| Compound | Case | Theory | Remark | r‡(Hf–O) for the reacting atoms [Å] | r‡(N–Si) for the reacting atoms [Å] | r‡(Hf–N) for the reacting atoms [Å] | r‡(O–Si) for the reacting atoms [Å] |
|---|---|---|---|---|---|---|---|
| a-Si₃N₄ slab terminated by NH₂ (4.3 nm⁻²) and NH (4.3 nm⁻²) | reaction [C4H7O2]* + Hf(NMe2)4 → NMe2* + [C4H7O2]Hf(NMe2)3 (Hf(NMe2)4 = tetrakis(dimethylamido)hafnium) at a full inhibitor layer of butanoic acid (bound by nPrCOOH + NH2* → C4H7O2* + NH3; 4.3 per nm²), less one molecule per cell,, A = 1.16 nm² per cell | r2SCAN+rVV10 | one patch of a glass that a learned potential made; the slab has a lower form | 3.53 | 2.79 | 2.38 | 1.81 |